Simulation summary

[r2SCAN meta-GGA] Hf2VIr3 (R-3m), (02-21) surface: γ_surf = 2.67 J/m^2
[r2SCAN meta-GGA] Ag2HgGeTe3S (110) surface (Cm, #8): γ_surf = 0.25 J/m^2
[r2SCAN meta-GGA] melilite-type Sr2ZnSi2O7 (001) surface: γ_surf = 1.18 J/m^2
[r2SCAN meta-GGA] intermetallic Y5Au2 (311) surface (C2/c, #15): γ_surf = 1.14 J/m^2
[r2SCAN meta-GGA] antiperovskite Ca3BiN (211) surface: γ_surf = 1.02 J/m^2
[r²SCAN+rVV10] aphthitalite (K1.5Na0.5SO4), (01-11) slab: γ_surf = 0.50 J/m^2
[r2SCAN meta-GGA] calcium copper phosphide Ca2Cu6P5 (I4/mmm, #139), (105) slab: γ_surf = 0.76 J/m^2
[r2SCAN meta-GGA] intermetallic ZrMn6GaSn5 (10-10) surface (P-6m2, #187): γ_surf = 1.04 J/m^2
[r2SCAN meta-GGA] AgMnInTe3 (Cm), (010) surface: γ_surf = 0.31 J/m^2
[r2SCAN meta-GGA] intermetallic Ti3VMo (21-1) surface (P21/m, #11): γ_surf = 2.13 J/m^2
[r²SCAN+rVV10] La2UTc2 (C2/c), (100) surface: γ_surf = 1.31 J/m^2
[r2SCAN meta-GGA] Co2SiO4 (100) surface (Pnma, #62): γ_surf = 0.88 J/m^2